Calculated properties

crystal, symmetry, case, method, remark, result
pair of neutral Co and Rb atoms in vacuum, -, "spin treatment: unrestricted, state: lowest found", scalar-relativistic r2SCAN, -, ⟨S**2⟩ at r = 0.25 Å 2.00; ⟨S**2⟩ at r = 0.3 Å 2.01; ⟨S**2⟩ at r = 0.35 Å 0.00; ⟨S**2⟩ at r = 0.4 Å 6.01; ⟨S**2⟩ at r = 0.45 Å 6.01; ⟨S**2⟩ at r = 0.5 Å 2.01
wz-Al₀.₆₇Sc₀.₃₃N with a cation-site Ga concentration of 8.33%, -, "(0001) film, +2% biaxial strain, one Al₂₈Sc₁₆Ga₄N₄₈ SQS", LDA, not checked against measurements, static dielectric constant perpendicular to c at fixed strain 10.26; clamped static relative permittivity along the c axis 16.49
reaction Ir(cod)* → Ir* + cod* on Ir(211), -, "cod: 1,5-cyclooctadiene", rev-vdW-DF2, this method puts whole depositions too far uphill, "reaction energy E_rxn, non-interacting separate adsorbates 0.15 eV"
the gas-phase reaction TiCp2Cl2 + SiH4 → TiCp2HCl + SiH3Cl, -, -, CCSD(T)//PBE0-D3(BJ), not checked against measurements, single-step enthalpy barrier at 298 K from separated reactants 120.8 kJ/mol
"a single Mo adatom on Si(111), with one F on each top Si atom", -, -, r2SCAN+rVV10, "this method missed its lab check on metal adatoms; the adatom is metastable, as it's lower once it enters or rearranges the surface; functionals disagree on its spin; an idealized termination", E_b of the adatom relative to the free atom (negative = bound) -1.986 eV
hafnon (hafnium orthosilicate), -, "lanthanum substituting for hafnium (La_Hf), lowest-energy structure taken separately for each charge", HSE06, the supercell may bias an open shell's anisotropy; not checked against measurements, "ε(0/-1) − E_VBM at ΔV/V = -1.5% (hydrostatic) 0.505 eV; ε(0/-1) − E_VBM at ΔV/V = +1.5% (hydrostatic) 0.525 eV; thermodynamic transition level ε(0/-1) relative to the valence band maximum under -2% biaxial strain in the (001) plane 0.594 eV; thermodynamic transition level ε(0/-1) relative to the valence band maximum under +2% biaxial strain in the (001) plane 0.443 eV; (0/-1) charge transition level above the VBM at -1% strain under uniaxial stress along [100], most favorable defect orientation 0.546 eV; (0/-1) charge transition level above the VBM at +1% strain under uniaxial stress along [100], most favorable defect orientation 0.512 eV"
SiO₂/Si(001) interface (model 2), -, "Si dangling bond (backed by three Si, a model of the Pb1 centre) near the interface, Si side, 1.1 Å from interface 2, Fermi level at the top of the Si valence band, w.r.t. H₂ molecules", r2SCAN, one site in one model; not checked against measurements, "formation energy in charge state +1, referenced to the H-passivated site 1.16 eV; formation energy in charge state 0, referenced to the H-passivated site 0.99 eV; formation energy in charge state -1, referenced to the H-passivated site 1.85 eV"
amorphous HfO₂ capacitor with TiN(001) electrodes and 5.2 excess O atoms per nm², -, added C atom (bonded to 1 N at 1.37 Å and 5 Ti at 2.08 to 2.24 Å; in the electrode's outer plane) at C on O's site (in the electrode's outer plane) in a stack, r2SCAN, "one small model of the interface; the stack has a lower, rebuilt form; includes a wider rearrangement of the stack; atoms move off their sites", ground-state Bader charge of C -0.82 e
deprotonation of aqueous [Al(NH₂OH)(H₂O)₅]³⁺ to give [Al(NH₂OH)(OH)(H₂O)₄]²⁺ and H⁺, -, "ligand, in any protonation state: hydroxylamine", ωB97M-V/SMD//B3LYP-D4 with 12 explicit outer waters plus a DLPNO-CCSD(T) correction found without them, the same calculation in ωB97M-V/SMD missed its lab check; the method's mean absolute error on like measurements is 1.9 log units, acidity constant pK_a at 25 °C 6.1
bare Ru(0001) slab, -, "O atom (bonded to H and C) of intact adsorbed acetic acid, areal coverage of 0.99 per square nanometer", r2SCAN on r2SCAN+rVV10 geometries, -, "ground-state Bader charge of O -1.22 e; Bader charge on O in the core-hole state, including the charge of the hole -0.78 e; ΔN_Bader of the adsorbate (core-hole state minus ground state, overestimates charge transfer) 0.64"
CoSi₂ (cobalt disilicide), "Fm3̄m, cubic", "fluorite structure, [111] tension superimposed on a constant hydrostatic tension of 2 GPa, other stress components relaxed, stress and strain relative to the hydrostatic state", PBEsol, not checked against measurements; in r2SCAN an instability sets in before the peak, "theoretical tensile strength, taken at the first true-stress peak 32.9 GPa; engineering strain corresponding to the ideal tensile strength 30 %"
"amorphous multicomponent oxide with In, Ga and Zn cations in a mole ratio of 10:1:1", -, "In atom (bonded to 5 O; to 4 O without the defect; 2.52 Å from the defect) at interstitial H (charge +1; as a hydroxyl; nearest metals In at 2.5 Å, In at 2.7 Å, Zn at 2.7 Å, In at 2.9 Å and In at 3.1 Å)", HSE06 on r2SCAN geometries, "such values missed their lab check, which had only other elements; a learned potential made the glass; the sign means little, as η is near 1", ¹¹⁵In nuclear quadrupole coupling constant (C_Q) 308 MHz
HfO₂ in the orthorhombic Pbcn structure with 6.25% Ti substitution on the cation sublattice, -, "epitaxially strained to the (001) plane of the polar phase at -1% biaxial strain, in its own lowest-energy orientation, single Hf₃₀Ti₂O₆₄ SQS", r2SCAN+rVV10, -, mean net Bader charge of Ti 2.38 e; mean net Bader charge of Hf 2.74 e; mean net Bader charge of O -1.36 e
BaPt₂Cd₄, "P4₂/mnm, tetragonal", relaxed using the r2SCAN functional, HSE06 + Boltzmann transport with a constant mean free path, the same calculation in r2SCAN missed its lab check, ordinary low-field Hall coefficient R_H for B ∥ a at 295 K (negative for electrons) 0.816 ×10⁻¹⁰ m³/C; ordinary part of the weak-field Hall coefficient at 295 K for H//c (R_H < 0 if electron-like) 0.205 ×10⁻¹⁰ m³/C; direction-averaged ordinary low-field Hall coefficient R_H at 295 K (negative for electrons) 0.612 ×10⁻¹⁰ m³/C
Cl substituting for Al at the metastable form of the coincidence interface of NiAl(110) with N-terminated wurtzite AlN(000-1), -, "one impurity atom per 0.93 nm², near-coincidence match of 8:11 surface cells, in-plane rotation 12.4°, misfit accommodated by straining AlN 3.7% and -2.7%", RPBE, "not checked against measurements; an idealized interface, with no sites tried inside the AlN; the clean interface may be only metastable; the solute relaxes over 1 Å off that site", "E_seg at the most stable segregation site, relative to a substitutional site in bulk NiAl (negative if bound) -2.33 eV"
amorphous In-Zn oxide (In:Zn = 1:3), -, "O atom (bonded to 1 In and 3 Zn at 1.95 to 2.11 Å), defect-free, quenched sample 4", r2SCAN with semicore states, such values missed their lab check; a learned potential made the glass, ¹⁷O C_Q -1.72 MHz
GaN (gallium(III) nitride), -, "vacancy–tin defect pair (V_N–Sn_Ga), charge state +2", r2SCAN, the vacancy's electrons may be shared out unevenly, average partial charge from Bader analysis of 2 nitrogen atoms 3.7 Å away from the defect center -1.59 e; average partial charge from Bader analysis of 2 nitrogen atoms 3.9 Å away from the defect center -1.59 e
"amino-functionalized (001) facet of monoclinic-phase HfO₂, carrying 3.8 NH₂ bridges and 3.8 OH bridges per nm²", -, "surface Hf atom (bonded to 5 O and N, and to Cl of the adsorbate; 1.2 Å below the adsorbate-free surface's top heavy atom) beside reacted SiMe3Cl (split into C3H9Si (on N) and Cl (on Hf)), areal coverage of 0.95 per square nanometer", PBEsol ΔSCF on r2SCAN+rVV10 geometries, "its lab check passed, but had no case like this; the surface is metastable, as it has a lower form; other products may be lower; less sure for a transition metal in a compound", XPS chemical shift of Hf 4f7/2 from the substrate component -0.22 eV
"SiO₂-capped fcc Rh(111) with a thin, melt-quenched cap", -, "areal atomic density of layer 39 nm⁻², 2 samples averaged, 100 Å² periodic surface cell", r2SCAN + Boltzmann transport, this method missed its lab check; a learned potential made the layer, drift-momentum loss fraction 1 − p on electron scattering (specular = 0) 0.895; thickness-normalised excess resistivity Δρ·d for one surface of a thick film 4.64 μΩ cm nm
"dissociative attachment of a free electron to GaCl₂(OH) (gas phase, products GaCl(OH)⁻ and Cl)", -, -, ωB97M-V//ωB97X-D3(BJ), not checked against measurements, thermochemical threshold at 0 K 1.46 eV
SiH₄(ads) → SiH₃(ads) + H(ads) on Si-terminated tetragonal WSi₂(112), -, -, rev-vdW-DF2, -, "length of the breaking Si-H bond in the transition state 1.80 angstrom; ν‡ (magnitude of the imaginary frequency, fixed slab) 157 cm^-1; net Bader charge on the adsorbate in the activated complex -0.34 e; zero-point energy contribution to the forward activation barrier -0.04 eV"
bare Cu(111) slab, -, "Cl atom (in C3H7Cl2Si; bonded to Si, and to Cu of the surface) of reacted Si(nPr)Cl3 (split into C3H7Cl2Si (on Cu) and Cl (on Cu)), areal coverage of 1.14 per square nanometer", r2SCAN on r2SCAN+rVV10 geometries, other products may be lower, "ground-state Bader charge of Cl -0.74 e; Bader charge on Cl in the core-hole state, including the charge of the hole -0.08 e; ΔN_Bader of the adsorbate (core-hole state minus ground state, overestimates charge transfer) 0.60"
"amorphous multicomponent oxide with In, Ga and Zn cations in a mole ratio of 4:1:1", -, "O atom (bonded to 3 In and 1 Zn; 2.62 Å from the defect) at an O vacancy holding one H (charge +1; as H on metal; the missing O was bonded to 3 In and 1 Ga; nearest metals In at 2.1 Å, Ga at 2.2 Å, In at 2.3 Å, In at 2.7 Å and Zn at 3.0 Å)", LAK on r2SCAN geometries, such values missed their lab check; a learned potential made the glass, ¹⁷O C_Q 2.88 MHz
a-SiCN:H with 21 at.% H (modeled as Si₄₆N₃₂C₂₆H₂₈), -, "one H2O molecule, at the bottleneck of one cell, ring of 4 Si, 3 C and 1 N atoms, centered 1.4 Å from the nearest atom of the unperturbed glass, shortest contact H–C 1.51 Å", transition-state theory on r2SCAN+rVV10, "not checked against measurements; the glass is a bond-switching model; for the intact gas, which may also react with the glass; a lower path may be missing; uncertain by an order of magnitude or more; a real film may be far more permeable", log10 of that cell's dilute-gas permeability in mol/(m s Pa) at 200 °C -74.2; log10 of that cell's dilute-gas permeability in mol/(m s Pa) at 400 °C -57.2
RuO₂ (ruthenium oxide), "P4₂/mnm, tetragonal", "interstitial hydrogen (Hᵢ) diffusion, w/o tunneling, ∥ [001] (fastest axis), P_H₂ = 1 bar, hypothetical dilute solid solution with no compound formed", r2SCAN+rVV10 + harmonic transition-state theory on rescaled r2SCAN geometries and vibrations, "not checked against measurements; run without spin, though r2SCAN would give the crystal moments", base-10 logarithm of the permeability in atoms per meter per second at 400 °C 14.8; base-10 logarithm of the permeability in atoms per meter per second at 800 °C 16.6
"substrate-free ZrO₂ film with a thickness of 8 cation layers, cut parallel to the (011) plane of the polar Pca21 crystal", -, "polar axis: c, surface substitution: O by NH, 3 per face, cell area: 38 Å²", r2SCAN+rVV10, not checked against measurements; it may have no barrier to the lower form; only metastable, bulk-referenced out-of-plane strain between cation planes 1 and 2 (labeled from the face with positive bound polarization charge) -15.6 %; bulk-referenced out-of-plane strain between cation planes 2 and 3 (labeled from the face with positive bound polarization charge) 4.8 %; bulk-referenced out-of-plane strain between cation planes 3 and 4 (labeled from the face with positive bound polarization charge) 4.6 %; bulk-referenced out-of-plane strain between cation planes 4 and 5 (labeled from the face with positive bound polarization charge) -1.5 %; bulk-referenced out-of-plane strain between cation planes 5 and 6 (labeled from the face with positive bound polarization charge) -1.8 %; bulk-referenced out-of-plane strain between cation planes 6 and 7 (labeled from the face with positive bound polarization charge) 5.9 %
vitreous InGaZnO₄, -, "reaction Ga-O + H2 → Ga-H + H-O of one molecule with one Ga-O bond, for cleavage of one typical 2.01 Å bond between the Ga under attack (bound to 5 O) and the departing O (bound to 2 Ga and 2 Zn, at 89°, 106° and 126° to that bond)", r2SCAN+rVV10, not checked against measurements; a learned potential made the glass; other bonds change too; the search is unsure in glasses with a metal, energy of the pre-reaction complex relative to the gas-phase molecule and the bare glass 1.80 eV
"amorphous multicomponent oxide with In, Ga and Zn cations in a mole ratio of 2:1:3", -, "H atom (of a hydroxyl; nearest O at 1.022 and 1.47 Å; its O has Zn at 1.98 Å (which has 4 O), Zn at 2.00 Å (4 O), Zn at 2.09 Å (4 O)) at interstitial H (charge +1; as a hydroxyl; nearest metals Zn at 2.3 Å, Zn at 2.3 Å, Zn at 2.7 Å, Zn at 2.7 Å and Ga at 2.8 Å)", LAK on r2SCAN geometries, "such values missed their lab check, which had only other elements; a learned potential made the glass", quadrupolar coupling C_Q(²H) 0.142 MHz; η (EFG) 0.09
ZB GaN containing 33.3% magnesium and 16.7% niobium (cation basis), -, "unstressed, disorder represented by a single Ga₂₄Mg₁₆Nb₈N₄₈ quasirandom cell", r2SCAN, not checked against measurements, ΔE relative to wurtzite 58.4 meV per formula unit
gas-phase EI fragmentation SiH₂FBr + e⁻ → [SiHFBr]⁺ + H + 2e⁻, -, -, B2GP-PLYP-D3(BJ)//ωB97X-D3(BJ), not checked against measurements, thermochemical threshold at 0 K 11.74 eV
"calcium- and tantalum-codoped wurtzite GaN, with 8.33% and 4.17% of cation sites occupied, respectively", -, "zero pressure, one Ga₄₂Ca₄Ta₂N₄₈ SQS, single-domain state", r2SCAN, not checked against measurements, piezoelectric tensor component e33 0.93 C m⁻²; piezoelectric tensor component e31 -0.40 C m⁻²; piezoelectric tensor component e15 -0.27 C m⁻²; effective e31 of a clamped film -0.72 C m⁻²
gas-phase dissociative electron attachment e⁻ + InMe2(dmae) → InMe2 + dmae⁻, -, dmae: 2-dimethylaminoethoxo, B2GP-PLYP-D3(BJ)//ωB97X-D3(BJ), not checked against measurements, thermochemical threshold at 0 K 2.40 eV